Calculated properties

Within LAK on r2SCAN geometries, a Ga atom (bonded to 5 O; 3.31 Å from the defect) at an O vacancy with one H 5.5 Å away (charge +1; as H on metal; the missing O was bonded to 1 In and 2 Ga; the metals nearest to the vacant site are Ga at 1.8 Å, Ga at 2.1 Å, In at 2.3 Å, Ga at 2.8 Å and Ga at 3.3 Å) in amorphous oxide with a metal composition of In:Ga:Zn = 2:3:1 (remark: such values missed their lab check; a learned potential made the glass) is found to have a ⁷¹Ga QCC (C_Q) of -15.5 MHz.
Within hybrid DFT (HSE06), a pair made of hydrogen at an interstitial site and substitutional sulfur (H_i–S_Si) in diamond cubic Si (charge 0, spin 1/2, about C3v symmetry, nucleus: Si with 4 Si at 2.35 to 2.36 Å, 3.86 Å from the atom with the most spin, mean of 3 alike) (remark: the cell is far too small for this state; the isotropic part lacks core polarization) is found to have an isotropic HFCC of ²⁹Si of -22.4 MHz and a ²⁹Si dipolar hyperfine coupling T (A∥ = a_iso + 2T) of -0.62 MHz.
the reaction AlH2(N(CH3)2)* → AlH2* + N(CH3)2* on Al/Ru-terminated RuAl(110) was studied in rev-vdW-DF2, where its Al–N distance in the transition state, breaking bond equals 2.31 Å, its imaginary frequency of the transition state (magnitude, rigid slab) equals 121 cm-1, its net adsorbate charge at the transition state from Bader analysis equals 0.14 e and its ZPE(TS) − ZPE(reactant state) equals -0.03 eV.
O2 on the clean W-terminated WC(0001) surface (coverage 1.14 per nm², reacted: split into 2 × O (on W), 1 O-O bond opened) was studied in r2SCAN+rVV10 (remark: this method missed its lab check; other products may be lower), where its reactive adsorption energy relative to the gas-phase molecule (negative = exothermic) equals -9.84 eV.
Within r2SCAN on r2SCAN+rVV10 geometries, a Zn atom (in C2H5Zn; bonded to C, and to 3 W of the surface) of the adsorbed product of the step ZnEt2 → ZnEt* + Et* on 0.5 ML O(3-fold hollow)/W(110)-(2×1) (coverage 0.88 × 10¹⁴ cm⁻²) (remark: the product may have lower forms) is found to have a Bader charge on Zn in the ground state of 0.43 e, a net Bader charge of the core-ionized zinc atom, core-hole charge included of 0.68 e and an increase in the adsorbate's Bader electron population with the core hole (an overestimate of the charge transfer) of 0.79.
Within ωB97M-V//r2SCAN+rVV10, the etch reaction BaF2(s) + 2 CH4(g) → Ba(CH3)2(g) + 2 HF(g) of bulk BaF2 (Fm-3m) (remark: only r2SCAN+rVV10 has a lab check's verdict) is found to have a total reaction energy per atom removed of 9.90 eV.
the second intermediate in the aqueous cleavage of the Si-Ge bond of Si(OH)-Ge at a corner of a ten-atom cage cut from silicon and capped with H, as on a (111) face, with Si elsewhere (a cluster model of SiGe) by HF (3 further explicit waters, etchant at 1 mol/L, associative path; at this point: with the bond broken and a new group on the center) was studied in B3LYP-D4/C-PCM, where its Si–Ge distance to the leaving group equals 3.902 Å, its Si–F bond distance (new bond) equals 1.659 Å and its angle between the newly formed bond and the leaving-group bond equals 178 deg.
Within RPBE on r2SCAN geometries, a struck B lattice atom in BN (h-BN structure, bonded to 3 N, 192-atom cell, 0 K, r2SCAN+rVV10 lattice parameters, PKA direction [0.82 0.18 -1 0.92] in four-index notation, 69° off-bond, 0.7 Å impact parameter on the B atom 4.3 Å ahead, individual trajectory, recoil energy 35.7 eV) (remark: not checked against measurements; run without spin, though a magnetic state lies lower) is found to have an E_stored (relaxed defect configuration) of 14.96 eV.
Within DFT (r2SCAN), substitutional manganese on the titanium site (MnTi) in rhombohedral BaTiO3 is found to have a number of unpaired electrons in the +2 charge state of 1, a number of unpaired electrons in the +1 charge state of 2, a number of unpaired electrons in the 0 charge state of 3, a number of unpaired electrons in the -1 charge state of 4, a number of unpaired electrons in the -2 charge state of 5 and an on-site magnetic moment of Mn in the +2 charge state, integrated over the PAW sphere of 1.31 μ_B.
Within r2SCAN ΔSCF on r2SCAN+rVV10 geometries, an N atom (in a molecule with no bond to the surface; bonded to 2 C and Si; one of 2 alike) of intact adsorbed SiMe2(NMe2)2 on H/Ru(0001) (1 ML, fcc hollow) (coverage 0.99 × 10¹⁴ cm⁻²) (remark: not checked against measurements; at best metastable, as a reacted form is lower) is found to have an initial-state part of the N 1s shift (relative to N bonded to 2 C and Si in gaseous SiMe2(NMe2)2, after adding the adsorbate-free surface's work function) of 1.21 eV.
Substitutional rhenium on the indium site (ReIn) in zinc-blende InP (F-43m) (M_tot = 2 μ_B at q = +2, M_tot = 1 μ_B at q = +1) was studied in DFT (r2SCAN) (remark: this method missed its lab check), where its charge-state transition level (+1/+2) referenced to the VBM equals 0.09 eV and its charge-state transition level (+1/+2) under the CBM equals 0.94 eV.
an isolated Cu adatom on Mo(211) was studied in transition-state theory on r2SCAN+rVV10 (remark: this method missed its lab check on barriers; the slab's magnetism may be an artefact), where its hop frequency per pathway in the easiest direction at 25 °C equals 3e+06 s⁻¹, its hop frequency per pathway in the easiest direction at 100 °C equals 4.6e+07 s⁻¹, its hop frequency per pathway in the easiest direction at 250 °C equals 1e+09 s⁻¹ and its hop frequency per pathway in the easiest direction at 400 °C equals 5.8e+09 s⁻¹.